Calculations on gaseous WF5(NEtMe) (name: (ethylmethylamido)pentafluorotungsten) with binary-encounter-Bethe (BEB) theory on G0W0 levels//ωB97X-D3(BJ) (remark: not checked against measurements) yield a ⟨σ_ion v⟩ for Maxwellian electrons at kT_e = 2 eV of 1.4e-16 m³/s, a ⟨σ_ion v⟩ for Maxwellian electrons at kT_e = 3 eV of 1.7e-15 m³/s, a ⟨σ_ion v⟩ for Maxwellian electrons at kT_e = 5 eV of 1.5e-14 m³/s and a ⟨σ_ion v⟩ for Maxwellian electrons at kT_e = 10 eV of 1e-13 m³/s.
Calculations on an O atom (neighbours Ga at 1.84 Å (which has 3 O), In at 2.09 Å (5 O), In at 2.13 Å (6 O); 3.39 Å from the defect) at an O vacancy holding one H (charge -1; as H on metal; the missing O was bonded to 2 In and 2 Ga; nearest metals In at 1.9 Å, Ga at 1.9 Å, Ga at 2.1 Å, In at 2.6 Å and Ga at 3.5 Å) in amorphous In-Ga mixed oxide with a molar In-to-Ga ratio of 2:1 with LAK ΔSCF on r2SCAN geometries (remark: not checked against measurements; a learned potential made the glass; metals trap two of the electrons, and in HSE06 such forms are almost never as stable as charge +1; without the cell's charged background, about 0.2 eV higher per unit of positive charge) yield a ΔE_B(O 1s) with respect to the pristine-film O average of -0.03 eV.
Calculations on an In atom (bonded to 6 O; 3.71 Å from the defect) at an O vacancy with two H 4.1 and 4.2 Å away (charge 0; as two H on metals; the missing O was bonded to 4 In; the metals nearest to the vacant site are In at 2.3 Å, In at 2.6 Å, In at 2.6 Å, In at 2.8 Å and Zn at 3.0 Å) in amorphous In-Zn oxide (In:Zn = 1:2) with r2SCAN (remark: not checked against measurements; a learned potential made the glass; with the core hole its sign may differ) yield an initial-state ΔBE(In 1s) vs. the In mean in the defect-free film of 0.05 eV and an initial-state chemical shift of the In 1s XPS binding energy from the same atom's defect-free value of -0.08 eV.
With r2SCAN, we obtain for a Zn atom (bonded to 3 O and 1 H; to 4 O without the defect; 1.71 Å from the defect) at interstitial H (charge -1; as H on metal; nearest metals Zn at 1.6 Å, Zn at 1.7 Å, In at 2.9 Å, In at 2.9 Å and Zn at 3.0 Å) in a-InGaZnO (In:Ga:Zn = 1:1:4) (remark: such values missed their lab check; a learned potential made the glass; usually not the lowest form at this charge) a ⁶⁷Zn C_Q of -19.8 MHz and an asymmetry parameter of the nuclear quadrupole interaction of 0.37.
Calculations on an N atom (bonded to 2 C and Hf) of intact adsorbed Hf(NEt2)4 on bare (0001)-oriented ruthenium surface (at a coverage of 0.63/nm²) with r2SCAN on r2SCAN+rVV10 geometries (remark: the hole is probably overscreened in this small cell; a charge-transfer final state, so the main line may lie higher) yield a final-state partial charge on N from Bader analysis, including the charge of the core hole of -1.19 e and a Bader electrons gained by the adsorbate upon core-hole creation (overestimates the charge transfer) of 0.67.
With r2SCAN on HSE06 geometries, we obtain for Sc_Sn in rutile stannic oxide in P4_2/mnm, no. 136 (charge 0, spin 1/2, about Cs symmetry, nucleus: Sn with 6 O at 2.01 to 2.18 Å, 2.18 Å from the atom with the most spin) (remark: the isotropic part lacks core polarization) an isotropic ¹¹⁹Sn hyperfine coupling constant A_iso of 122 MHz and an anisotropic ¹¹⁹Sn hyperfine coupling constant b (A∥ = a + 2b) of 4.89 MHz.
With a collision-limit estimate on PBE0-D3(BJ), we obtain for the gas-phase reaction LaCp2(CF3) → LaCp2 + CF3 (remark: not checked against measurements) a log10(k∞,max/s⁻¹) at 200 °C of -15.2, a log10(k∞,max/s⁻¹) at 300 °C of -9.2 and a log10(k∞,max/s⁻¹) at 400 °C of -5.0.
With HSE06, we obtain for the (N_O + Ca_Y) complex in C-type yttrium(III) oxide (charge +2, spin 1, on the Y site with 6 O at a mean 2.28 Å, about C1 symmetry, nucleus: Y with 5 O at 2.13 to 2.28 Å and 1 N at 2.67 Å, 2.67 Å from the atom with the most spin) (remark: the isotropic part lacks core polarization) an isotropic part of the ⁸⁹Y hyperfine tensor of -3.03 MHz and an anisotropic ⁸⁹Y hyperfine parameter b (A∥ = a + 2b) of -1.14 MHz.
With PBEsol on HSE06 geometries, we obtain for the (Y_Hf + N_O) complex in hafnium orthosilicate (HfSiO4) in I4_1/amd, no. 141 (charge 0, spin 1, about Cs symmetry, nucleus: Y with 7 O at 2.19 to 2.38 Å and 1 N at 2.68 Å, part of the defect, 2.68 Å from the atom with the most spin) a Voronoi atomic spin population ρ of 0.015 electrons.
With HSE06 on r2SCAN geometries, we obtain for an In atom (bonded to 6 O; 2.69 Å from the defect) at interstitial H (charge -1; as a hydroxyl; nearest metals Zn at 2.3 Å, In at 2.5 Å, Zn at 2.5 Å, In at 2.7 Å and In at 3.0 Å) in a-InGaZnO (In:Ga:Zn = 3:1:1) (remark: such values missed their lab check, which had only other elements; a learned potential made the glass; metals trap two of the electrons, and in HSE06 such forms are almost never as stable as charge +1) a ¹¹⁵In quadrupole coupling C_Q (eQV_zz/h) of -163 MHz.
With HSE06 on r2SCAN geometries, we obtain for interstitial Ru at the 90° Shockley partial in silicon (Si) in Fd-3m, no. 227 (Burgers vector 1/6⟨112⟩, line along ⟨110⟩, glide plane (111), core structure: glide set, with the double-period reconstruction, one defect per 15.4 Å of line) (remark: the same calculation in r2SCAN missed its lab check) a binding energy to the dislocation (positive = attractive) at a Fermi level 0.09 eV above the VBM of 0.68 eV and a binding energy to the dislocation (positive = attractive) at a Fermi level 0.97 eV above the VBM of 0.68 eV.
With HSE06 on r2SCAN geometries, we obtain for R3m-phase InGaZnO4 doped on the Zn site at As/(As + Zn) = 11.1 at.% (1.4×10²¹ As atoms/cm³) (Ga/Zn layered crystal (distinct Ga and Zn layers), neutral dopant superlattice, pristine r2SCAN lattice constants, dopant site symmetry 1, without spin-orbit coupling) (remark: not checked against measurements; another form is close in energy, and other methods may prefer it) an rms electron–impurity matrix element times supercell volume at momentum transfer 0.73 Å⁻¹, 1.51 eV from the band edge of 92 eV Å³.